* amorphous InGaZnO4 quenched at 270 K/ps, Ga atom (bonded to 4 O and 1 H; to 4 O without the defect; 1.81 Å from the defect) at interstitial H (charge -1; as H on metal; nearest metals Ga at 1.7 Å, Ga at 1.8 Å, Ga at 2.5 Å, In at 2.8 Å and Ga at 3.2 Å): LAK on r2SCAN geometries (remark: such values missed their lab check; a learned potential made the glass; usually not the lowest form at this charge; includes a lasting rearrangement of the glass) quadrupole coupling C_Q of ⁷¹Ga 16.4 MHz